Simulation summary

F-43m GaSb host with sulfur incorporated at 3.12% of the antimony lattice positions (5.5×10²⁰ cm⁻³), neutral dopants in a periodic supercell, lattice constants fixed at the undoped r2SCAN+rVV10 values, without SOC / TASK on r²SCAN geometries (remark: not checked against measurements) / energy separation of the L valley from the lowest conduction band minimum in the undoped crystal: 0.225 eV / energy separation of the Δ valley at 0.81 ΓX from the conduction band edge in the undoped material: 0.684 eV
c-boron nitride, H-S pair (H(i)–S(N)), minimum-energy configuration at every charge state / DD-r²SCAN (remark: not checked against measurements) / V_rel (q = 0): 12.9 Å^3 / dE_f/dε for biaxial strain in the (001) plane, tension positive, q = 0: -519 meV/% / strain sensitivity of the defect formation energy under [110] uniaxial tensile stress, signed minimum over orientations (q = 0): -264 meV/% / dE_f/dε for uniaxial stress ∥ [110] (ε > 0 in tension, q = 0, max. over orientations): -260 meV/%
wet-etch reaction in which HF in water breaks the Si-Si bond of silicon modeled as a SiH2(SiH3)-SiH3 cluster, 1 extra explicit H2O, etchant concentration 1 mol/L, stepwise via adduct / PBE0-D3(BJ)/SMD//B3LYP-D4 (remark: this method missed its lab check) / ΔG of the reactant complex vs. separated reactants (25 °C): 21.0 kJ mol⁻¹ / free energy of TS1 (Si–F formation with H transfer) relative to the isolated reactants at 25 °C: 155.2 kJ mol⁻¹ / Gibbs energy ΔG of the second TS (silicon–silicon bond cleavage and hydrogen transfer) relative to the separate reactants at 25 °C: 151.2 kJ mol⁻¹ / relative Gibbs energy of the post-reaction complex (25 °C, separated reactants as zero): -27.2 kJ mol⁻¹
an O vacancy near the interface of amorphous Al2O3 on amorphous InGa3Zn2O8, 2.3 Å into the amorphous InGa3Zn2O8 from interface 2, total charge 0, reaction: the O vacancy + H2 → 2 H on its cations / r2SCAN (remark: one path at one site in one model; only one step of a longer route, starting from an intermediate; not checked against measurements) / initial-state energy, E_IS, with the lone neutral site and H2 in the gas phase as the energy zero: 0.88 eV / apparent activation energy relative to the separated neutral site and gas-phase H2: 1.32 eV
Si2CN4 (silicon carbodiimide nitride) in Aea2, Ta dopant on a Si site (Ta(Si)) / r2SCAN / nearest-neighbor Ta-N distance (charge state -2): 1.89 Å / displacement of Ta from the lattice site in charge state -2: 0.57 Å / nearest-neighbor Ta-N distance (charge state -3): 1.98 Å / displacement of Ta from the lattice site in charge state -3: 0.23 Å
rhombohedral dibismuth tritelluride in R-3m, Na dopant on a Bi site (Na(Bi)) / r²SCAN+rVV10 with HSE06 band edges (remark: a further charge may be stable; this method missed its lab check) / highest stable charge q: 0.00 e / lowest stable defect charge state: -2 e
a-InGaZnO (In:Ga:Zn = 3:2:1), O atom (bonded to 1 Ga and 2 Zn; 3.78 Å from the defect) at an O vacancy holding one H (charge -1; as H on metal; the missing O was bonded to 2 In and 1 Ga; nearest metals In at 1.9 Å, In at 2.1 Å, Ga at 2.4 Å, Ga at 3.3 Å and Ga at 3.4 Å) / LAK on r²SCAN geometries (remark: such values missed their lab check; a learned potential made the glass; it may ionize in a larger cell; metals trap two of the electrons, and in HSE06 such forms are almost never as stable as charge +1) / ¹⁷O quadrupolar coupling constant C_Q: 4.69 MHz
β-Ga2O3 in C2/m, Ti on Ga's site next to a vacancy of O, on the Ga site with 6 O neighbours at a mean 2.00 Å and the O site with 4 Ga neighbours at a mean 2.01 Å, net spin 1 μB at charge +2 and 0 μB at charge +1, in a metastable form at charge +1 / r2SCAN (remark: one charge is never the lowest (negative U); it has rearranged away from the named sites; the pair isn't bound at some charges; one vibration describes it poorly; from an extrapolated curve; such values missed their lab check) / electron–phonon coupling strength (Huang–Rhys factor) in charge state +1, from the geometry of charge state +2: 95
reaction Ru(C6H6)(chd)* → Ru(chd)* + C6H6* on Al-terminated RuAl(100) precovered with 22.3 Ru per nm², 1.61 nm² cell, chd: 1,3-cyclohexadiene / harmonic transition-state theory on rev-vdW-DF2 (remark: this method missed its lab check on clean surfaces' barriers; the surface itself rearranges; an adsorbate's ring lies on the surface, and has nearly left its metal; it may split as it lands; the saddle has no imaginary mode on a rigid slab; the program warned about an electronic state; the search may have missed a lower arrangement of the layer; an earlier saddle may be higher; may be too fast, as any rise to the separated fragments isn't counted) / decadic logarithm of the forward rate coefficient in s⁻¹ at 200 °C: 10.1 / decadic logarithm of the forward rate coefficient in s⁻¹ at 300 °C: 10.6 / decadic logarithm of the forward rate coefficient in s⁻¹ at 400 °C: 10.9
H transfer to the surface (SiH2Cl2* → SiHCl2* + H*) on the Si-terminated NbSi2(10-12) slab with a preadsorbed Br layer of 6.5 atoms nm⁻², surface cell area 1.53 nm² / harmonic transition-state theory on optB88-vdW//rev-vdW-DF2 (remark: the same calculation in rev-vdW-DF2 missed its lab check on clean surfaces' barriers; the surface itself rearranges; an adsorbed state may be short-lived; the layer rearranges into a higher form than its reference, and a lower one may exist) / decadic logarithm of the forward rate coefficient in s⁻¹ at 200 °C: -2.1 / decadic logarithm of the forward rate coefficient in s⁻¹ at 300 °C: 0.3 / decadic logarithm of the forward rate coefficient in s⁻¹ at 400 °C: 1.9
second transition state in the aqueous oxidation of the Si-Ge bond of SiH(GeH3)2-GeH3 (a cluster model of SiGe) by H2O2 with NH3, 3 further explicit waters, etchant at 1 mol/L, its parts already together, multistep oxidation; at this point: Ge-O forms, Si-Ge breaks and O-O breaks / ωB97M-V/SMD//B3LYP-D4 / bond order (Wiberg) of the Si–Ge linkage to the departing fragment: 0.67 / IAO charge on the central Si atom: 0.51 e / charge of the departing Ge atom in the intrinsic atomic orbital basis: 0.14 e
W-doped Σ3 (112)[1-10] symmetric tilt grain boundary of fcc Rh, number of solute atoms per unit GB area = 1.41 nm⁻² / RPBE (remark: the same calculation in r2SCAN missed its lab check; the solute's site lies off the boundary plane) / lowest segregation energy E_seg,min with respect to the most stable solute site in bulk Rh (negative if bound): 0.06 eV
a-InGaZnO (In:Ga:Zn = 2:3:1), O atom (bonded to 3 In and 1 Ga at 2.11 to 2.22 Å), pristine, quenched model 3 / r2SCAN (remark: such values missed their lab check; a learned potential made the glass; the sign means little, as η is near 1) / ¹⁷O quadrupolar coupling constant C_Q: -2.29 MHz / quadrupolar asymmetry: 0.97
reaction Ti(CH3CH(CH3)O)4* + H* → Ti(CH3CH(CH3)O)3* + CH3CH(CH3)OH* on Si-terminated C54-TiSi2(111) precovered with 13.2 H per nm², surface cell area 1.82 nm² / RPBE//rev-vdW-DF2 (remark: the layer has a lower arrangement that the search missed; the surface itself rearranges; the layer rearranges into a higher form than its reference, and a lower one may exist; the search may have missed a lower arrangement of the layer; may include a further rebuilding of the surface; the clean surface's value is doubtful; the barrier may be too low, as DFT didn't follow the whole path; the clean surface's cell may differ in width; it binds differently on the clean surface) / coverage-induced shift of the transition-state energy from its clean-surface value, both relative to the gas phase: 0.25 eV
V-doped 2H-WS2 (P63/mmc) with 3.12% of W sites substituted (5.7×10²⁰ cm⁻³), bulk layered crystal, neutral dopants (q = 0) in a periodic array, cell vectors fixed at the undoped r2SCAN+rVV10 lattice, site symmetry -6m2 / r²SCAN+rVV10 (remark: not checked against measurements) / mean radius R_1 of the first coordination shell of V: 2.358 Å / V offset from the regular lattice position: 0.00 Å / average bond length of the replaced host atom before doping: 2.409 Å
amorphous InGaZnO4 with 6.9 OH per nm², gain peak (mostly the wag of CH2 bonded to C and O) in the infrared difference spectrum (after less before, reacting groups only, field normal to the surface, 20 cm-1 line width) of the step O-H* + Si(OEt)4 → O-Si(OEt)3* + EtOH, 1.2 nm² cell / r²SCAN+rVV10 (remark: such values missed their lab check in r2SCAN+rVV10; one small patch, and a learned potential made the glass; the product may have lower forms) / harmonic frequency ω: 1402 cm-1
O dangling bond (backed by one Si) near the interface of SiO2 on Si(110), 5.7 Å into the amorphous SiO2 from interface 1, total charge 0, reaction: O-H → bare O + H on a nearby anion / RPBE + transition-state theory with a kT/h prefactor (remark: one path at one site in one model; not checked against measurements) / log10 of the ZPE-corrected forward rate constant in s⁻¹ at 125 °C: -15.9 / log10 of the ZPE-corrected forward rate constant in s⁻¹ at 400 °C: -3.9
RuO(CH2CHCHCH2) adsorbed on the Ru(10-15) surface precovered with 8.9 × 10^14 O atoms/cm², surface cell area 1.35 nm² / rev-vdW-DF2 (remark: the layer rearranges into a higher form than its reference, and a lower one may exist; the search may have missed a lower arrangement of the layer) / shortest Ru(adsorbate)–Ru(surface) bond length: 2.47 Å / shortest adsorbate-to-substrate C–Ru bond distance: 2.19 Å / shortest adsorbate-to-substrate O–Ru bond distance: 2.01 Å / max. C-C bond length (adsorbate): 1.45 Å / max. Ru-C bond length (adsorbate): 2.28 Å / ruthenium–oxygen bond length in the adsorbate: 1.97 Å
H diffusion along the Σ5 (310)[001] symmetric tilt grain boundary in fcc Al / RPBE (remark: the same calculation in r2SCAN missed its lab check) / ΔE_sub of H relative to the most stable H state there: 0.47 eV / relative energy of interstitial H, referenced to the most stable H state there: 0.00 eV
hydroxyl-terminated α-Al2O3(0001) (15.3 μ-OH/nm²), band of the symmetric N-C stretch of CH3 bonded to N (mixed with the bend of OH bonded to two Al; rock of CH3 bonded to N; one mode per cell) at the reacting site after the step O-H* + SiMe2(NMe2)2 → O-SiMe2(NMe2)* + HNMe2, cell area 1.4 nm² / rev-vdW-DF2 (remark: not checked against measurements; the product may have lower forms) / IR intensity per cell with the field normal to the surface: 22 km/mol
reaction Al(C2H5)* + H* → Al* + C2H6* on Al/Cu-terminated θ-CuAl2(101) / harmonic transition-state theory on optB88-vdW//rev-vdW-DF2 (remark: the same calculation in rev-vdW-DF2 missed its lab check on barriers) / 200 °C forward rate constant per site at unit coverages, log10(k/s⁻¹): -3.5 / 300 °C forward rate constant per site at unit coverages, log10(k/s⁻¹): -0.7 / 400 °C forward rate constant per site at unit coverages, log10(k/s⁻¹): 1.3 / common logarithm of the rate constant of the back reaction in s⁻¹ per site, at 300 °C and unit coverages: -2.2
alpha-cristobalite SiO2 (101) surface carrying 4.9 × 10¹⁴ single silanols/cm², band of the rock of CH3 bonded to Si (mixed with the motion of the slab's own bonds; the 3rd highest in wavenumber of 3 such; one mode per cell) at the reacting site after the step O-H* + SiMe3(NMe2) → O-SiMe3* + HNMe2, cell area 1.6 nm² / rev-vdW-DF2 (remark: not checked against measurements; the product may have lower forms; less sure, as it couples to atoms that were held) / IR intensity per cell with the field normal to the surface: 0.1 km/mol
gas-phase ligand exchange Rh(acac)(cod) + Al(CH3)2Cl → Rh(cod)Cl + Al(acac)(CH3)2, acac: acetylacetonate, cod: 1,5-cyclooctadiene / transition-state theory with Eckart tunneling on ωB97M-V//ωB97X-D3(BJ) (remark: not checked against measurements; overstated, as the saddle lies below the reactants) / log10 k_HPL at 100 °C (k in cm³/molecule/s): -11.6 / log10 k_HPL at 200 °C (k in cm³/molecule/s): -12.6 / log10 k_HPL at 300 °C (k in cm³/molecule/s): -13.2 / log10 k_HPL at 400 °C (k in cm³/molecule/s): -13.7
chlorine-on-oxygen substitutional defect in amorphous indium-gallium-zinc oxide (In:Ga:Zn molar ratio of 5:1:6), mean across sites / r2SCAN (remark: a learned potential made the glass; not checked against measurements; some of the neutral vacancies are shallow in r2SCAN, and may ionise in a larger cell) / Fermi level, counted upwards from the conduction band minimum, at which the ion takes two electrons and parts into a neutral O vacancy and a distant ion (charge +1): 0.81 eV
CoCp(CO)2 adsorbed on bare In0.5Ga0.5As(110), 0.69 intact molecules per nm² / rev-vdW-DF2//r²SCAN+rVV10 (remark: the same calculation in r2SCAN+rVV10 missed its lab check; the alloy is an ordered stand-in) / E_ads (negative for stable adsorption): -0.72 eV
ordered Ga0.25Al0.75P in P-43m, Sb dopant on an Al site (Sb(Al)), ordered alloy / HSE06 / highest stable charge q: 2 e / lowest stable defect charge state: 0.00 e
Ti5Si3 in P63/mcm, Os on Si's site, rich limits set by the pure elements or spontaneous vacancies, ignoring other compounds / optB86b-vdW on r²SCAN geometries (remark: not checked against measurements) / heat of solution of bulk osmium at the Ti-rich limit: -0.30 eV / heat of solution of bulk osmium at the Si-rich limit: 1.77 eV
Ta2C (ditantalum carbide) in P-3m1, bound F–vacancy pair, with the vacancy on the Ta site,, fluorine with 3 Ta in its first coordination shell / r2SCAN / Bader charge on F: -0.81 e / F Bader volume: 10.4 Å^3
PbZr0.5Ti0.5O3(001) thin-film capacitor (polar tetragonal P4mm phase) with TiN(001) electrodes at zero bias (short circuit), 16 cation planes thick, ending in (Zr,Ti)O2 below and PbO above, ordered alloy, rock-salt TiN strained to fit the film, abrupt single-domain model / r²SCAN+rVV10 (remark: not checked against measurements; the electrode is strained by up to 5.5%; carriers spilled into the film in r2SCAN+rVV10, so barriers and fields reflect a pinned band edge, not the interface) / V_top for equally stable P↑ and P↓ states (first order): -0.39 V
rhombohedral perovskite lanthanum aluminum oxide, Zn dopant on an Al site (Zn(Al)), charge -1, atom: Al with 6 O at 1.83 to 1.92 Å, 3.8 Å from the defect / HSE06 ΔSCF on r²SCAN geometries (remark: such values missed their lab check, which had only other elements) / change in aluminum 2p binding energy from its perfect-crystal value: -0.28 eV
a-InGaZnO (In:Ga:Zn = 2:1:2), O atom (bonded to 1 In, 1 Ga and 1 Zn at 1.86 to 2.17 Å), pristine, quenched model 5 / HSE06 on r²SCAN geometries (remark: such values missed their lab check; a learned potential made the glass) / ¹⁷O quadrupolar coupling constant C_Q: 4.66 MHz
gaseous Ru(N(CH3)2)F4 / r²SCAN-D4//ωB97X-D3(BJ) / energy of the quartet relative to the doublet: 4.0 kJ/mol